Computed values

When an O atom (bonded to 3 In; 3.15 Å from the defect) at an O vacancy (charge +2; the missing O was bonded to 1 In, 1 Ga and 1 Zn; nearest metals In at 1.9 Å, Zn at 2.0 Å, Ga at 2.5 Å, Ga at 3.1 Å and Ga at 3.3 Å) in a-InGaZnO₄ (cooling rate 270 K/ps) is calculated with LAK on r2SCAN geometries (remark: such values missed their lab check; a learned potential made the glass), the oxygen-17 quadrupolar coupling C_Q is 3.42 MHz.